Calculated properties

[r²SCAN] Sr3Zn8Ga3 in No. 12: unscreened Drude plasma energy = 4.01 eV, smallest principal Drude plasma energy ħω_p = 3.43 eV, energy of the lowest-lying plasmon = 12.07 eV, −ε′/ε″ (633 nm) = 0.50, solar absorptance of an opaque sample = 32 %, visible transmittance T_vis at a film thickness of 10 nm = 19 %
[r2SCAN+rVV10] Rb2HgPtBr6 in Fm-3m: volume-normalised absorption cross-section of a small spherical particle in water over 400–700 nm = 37 μm²/μm³, volume-normalised absorption cross-section of a small spherical particle in water over 700–1350 nm = 14 μm²/μm³
[r2SCAN+rVV10] C5H3AgN6 in No. 14: in-plane conduction-band effective mass = 7.7 m0, density of states effective mass for electrons = 5.7 m0, effective conduction band density of states (300 K) = 3.4e+20 per cm³, energy distance from the lowest conduction band to the next = 0.00 eV, effective mass (holes) = 2.5 m0, in-plane m_h* = 2.0 m0
[r2SCAN+rVV10] MgIn2Bi in No. 123: V/N = 26.2 Å3/atom